Relaxed structures from a DFT study of a free-standing (110) film of 8 cation layers cut from monoclinic (P21/c) ZrO2; with 3 HCl taken up on each face per 39 Å² cell

They can include metastable forms, forms that only their symmetry keeps from distorting, and reference structures, such as a clean host or a free molecule. Many lattices were held, and may come from another functional. Learned potentials proposed many of the starting structures, and made any amorphous part.

A film (6 Cl, 6 H, 32 O and 16 Zr atoms), relaxed in r2SCAN+rVV10:
60
Lattice="5.2913 0 0 -0.8144 7.2829 0 0 0 32" pbc="T T F"
Cl 4.9 0.187 6.99
Cl 0.675 3.796 7.025
H 3.563 5.407 7.213
H 2.386 4.338 7.481
O 3.332 4.589 7.703
H 2.699 2.113 8.143
Cl 1.505 6.756 8.669
O 3.208 2.213 8.963
Zr 4.679 3.841 9.226
Zr 4.666 0.377 9.437
O 0.458 2.046 9.39
O 4.442 5.781 9.942
O 1.18 4.186 10.383
Zr 1.956 2.262 10.81
O 3.784 3.358 11.119
Zr 1.049 6.063 11.097
O 3.329 0.47 11.168
O 0.697 0.536 11.322
O -0.258 5.521 12.732
O 2.379 5.622 12.677
O 1.871 2.759 12.797
Zr 4.602 0.046 12.908
Zr 3.722 3.852 13.1
O 4.524 2.003 13.506
O 1.121 0.315 14.101
Zr 1.145 5.748 14.487
Zr 1.075 2.293 14.656
O 2.964 6.89 14.776
O 2.496 4.014 14.92
O -0.151 4.075 14.86
O 2.38 1.838 16.3
O 5.027 1.78 16.372
O 1.097 6.241 16.467
Zr 3.795 3.566 16.575
Zr 3.732 0.104 16.752
O 3.757 5.545 17.137
O 0.331 3.854 17.739
Zr 1.159 2.005 18.104
Zr 0.268 5.815 18.331
O 2.972 3.138 18.416
O 5.136 0.328 18.51
O 2.5 0.238 18.556
O 4.173 5.316 19.958
O 1.106 2.479 20.076
O 1.538 5.417 20.084
Zr 3.002 7.077 20.155
Zr 2.882 3.622 20.439
O 3.707 1.715 20.773
O 0.389 0.069 21.344
Zr 0.192 5.465 21.835
Zr 0.17 2.068 21.903
O 4.319 3.808 21.942
O 1.615 3.691 22.206
Cl 2.37 6.644 22.628
H 2.089 3.734 23.167
Cl 0.224 1.681 24.245
Cl -0.099 5.546 24.289
O 2.65 3.75 24.45
H 3.463 4.295 24.475
H 1.997 4.192 25.01

A film (6 Cl, 6 H, 32 O and 16 Zr atoms), relaxed in r2SCAN+rVV10:
60
Lattice="5.2913 0 0 -0.8144 7.2829 0 0 0 31.8" pbc="T T F"
Cl 4.905 0.185 7.003
Cl 0.68 3.792 7.036
H 3.569 5.405 7.222
H 2.392 4.336 7.489
O 3.337 4.587 7.713
H 2.703 2.111 8.152
Cl 1.51 6.754 8.681
O 3.211 2.211 8.973
Zr 4.684 3.839 9.235
Zr 4.669 0.374 9.45
O 0.461 2.043 9.401
O 4.446 5.778 9.952
O 1.184 4.183 10.395
Zr 1.96 2.26 10.821
O 3.787 3.355 11.128
Zr 1.051 6.061 11.11
O 3.331 0.468 11.18
O 0.699 0.534 11.333
O -0.255 5.519 12.745
O 2.382 5.62 12.689
O 1.874 2.758 12.806
Zr 4.605 0.044 12.922
Zr 3.725 3.85 13.107
O 4.527 2.002 13.516
O 1.124 0.314 14.113
Zr 1.148 5.746 14.502
Zr 1.079 2.292 14.666
O 2.967 6.888 14.789
O 2.5 4.012 14.93
O -0.147 4.073 14.871
O 2.382 1.836 16.312
O 5.03 1.778 16.383
O 1.099 6.239 16.481
Zr 3.798 3.565 16.585
Zr 3.734 0.101 16.766
O 3.759 5.543 17.149
O 0.333 3.852 17.751
Zr 1.159 2.001 18.111
Zr 0.269 5.812 18.349
O 2.974 3.134 18.427
O 5.136 0.327 18.521
O 2.5 0.236 18.569
O 4.172 5.316 19.967
O 1.106 2.482 20.087
O 1.541 5.412 20.099
Zr 3 7.071 20.169
Zr 2.882 3.626 20.445
O 3.705 1.713 20.783
O 0.39 0.07 21.351
Zr 0.17 2.064 21.898
O 4.325 3.8 21.94
Zr 0.189 5.465 21.866
O 1.621 3.68 22.231
Cl 2.372 6.64 22.641
H 2.085 3.703 23.184
Cl 0.207 1.69 24.267
Cl -0.125 5.576 24.271
O 2.693 3.709 24.485
H 3.527 4.221 24.478
H 2.925 2.827 24.797
